With r²SCAN+rVV10, we obtain for C17H17N3 [P-1, triclinic] a calculated VBM–CBM gap of 3.70 eV.

Calculations on Mn6Co5Ir [Immm] with r2SCAN yield a cell volume per atom of 11.9 A^3/atom.

Calculations on CrTiO4(SO4) [P1, triclinic] with r²SCAN shifted to the HSE06 gap yield a refractive index n (λ → ∞) of 2.01, an ε∞ of 4.05, an index of refraction n for 589 nm light of 2.12, a static electronic birefringence of 0.053, a birefringence at 589 nm of 0.071 and a reciprocal dispersive power of 11.

With r2SCAN, we obtain for Ti3Pd12Ag [P4/mmm, tetragonal] a density of states at the Fermi level of 0.42 per eV per atom.

Calculations on Gd2Co3Zn14 [R-3m, rhombohedral] with r2SCAN yield an elastic stiffness C11 of 184 GPa, an elastic stiffness C12 of 70.1 GPa, an elastic stiffness C13 of 52.8 GPa, an elastic stiffness C33 of 194 GPa, an elastic stiffness C44 of 48.5 GPa and an elastic stiffness C14 of 5.0 GPa.

Calculations on Ho3Co4Ge13 [Pm-3n, cubic] with r2SCAN yield a density of states at the Fermi level of 0.29 per eV per atom.

With r²SCAN+rVV10, we obtain for NpSeBr [Pmmn, orthorhombic] a ΔE_hull of 63 meV per atom, an energy of cohesion of 4.88 eV/atom, a crystallographic density Dx of 6.73 g/cm3 and a formation energy with SOC of -1.775 eV/atom.

With r2SCAN, we obtain for cubic spinel CdIn2O4 a CBM effective mass of 0.21 m₀.